First-principles data

| Compound | Space group | Functional | Volume [Å³/atom] |
|---|---|---|---|
| Hf5Sc5Si6 | Amm2 | DFT-r2SCAN | 19.0 |